Calculated properties

Compound  Space group  Functional  Remark  Result
mercury molybdenum iodide Hg₂Mo₃I₈  #2  r²SCAN+rVV10  -  area-averaged γ of the equilibrium crystal shape (ECS) 0.16 J m⁻²; relative area of the most exposed facet family in the Wulff construction 31 %; flatness of the Wulff construction 1.35; elongation of the equilibrium morphology 1.17; equilibrium crystal shape (ECS) sphericity Ψ 0.89; formation energy ΔEf for a 5 nm crystallite -0.339 eV per atom
ordered ZrSiTe₀.₅Se₀.₅  #99  r²SCAN+rVV10  -  area-averaged γ of the equilibrium crystal shape (ECS) 0.64 J m⁻²; relative area of the most exposed facet family in the Wulff construction 70 %; flatness of the Wulff construction 4.88; elongation of the equilibrium morphology 1; equilibrium crystal shape (ECS) sphericity Ψ 0.63; formation energy ΔEf for a 5 nm crystallite -0.907 eV per atom
lithium gallium carbide Li₁₁Ga₄C₂₄  #164  r²SCAN+rVV10  -  area-averaged γ of the equilibrium crystal shape (ECS) 0.63 J m⁻²; flatness of the Wulff construction 6.71; formation energy ΔEf for a 5 nm crystallite 0.011 eV per atom
O₂V(B)  -  r2SCAN meta-GGA  -  area-averaged γ of the equilibrium crystal shape (ECS) 0.74 J m⁻²; relative area of the most exposed facet family in the Wulff construction 38 %; flatness of the Wulff construction 1.12; elongation of the equilibrium morphology 1.12; equilibrium crystal shape (ECS) sphericity Ψ 0.85; formation energy ΔEf for a 5 nm crystallite -2.565 eV per atom
thallium tantalum oxide TlTaO₃  #221  r2SCAN meta-GGA  with most of the surface rearranged  area-averaged γ of the equilibrium crystal shape (ECS) 0.49 J m⁻²; relative area of the most exposed facet family in the Wulff construction 100 %; flatness of the Wulff construction 1; elongation of the equilibrium morphology 1; equilibrium crystal shape (ECS) sphericity Ψ 0.95; formation energy ΔEf for a 5 nm crystallite -2.331 eV per atom
NaBa₂La₂Zn₁₂ intermetallic  #139  r2SCAN meta-GGA  -  area-averaged γ of the equilibrium crystal shape (ECS) 0.48 J m⁻²; relative area of the most exposed facet family in the Wulff construction 60 %; flatness of the Wulff construction 3.03; elongation of the equilibrium morphology 1; equilibrium crystal shape (ECS) sphericity Ψ 0.76; formation energy ΔEf for a 5 nm crystallite -0.178 eV per atom
rubidium tantalum selenide Rb₃TaSe₄  #31  r²SCAN+rVV10  -  area-averaged γ of the equilibrium crystal shape (ECS) 0.25 J m⁻²
Li5Be4Mo8Si12N32  C2/m  r²SCAN+rVV10  -  area-averaged γ of the equilibrium crystal shape (ECS) 0.99 J m⁻²; relative area of the most exposed facet family in the Wulff construction 78 %; flatness of the Wulff construction 6.21; elongation of the equilibrium morphology 1.04; equilibrium crystal shape (ECS) sphericity Ψ 0.55; formation energy ΔEf for a 5 nm crystallite -0.968 eV per atom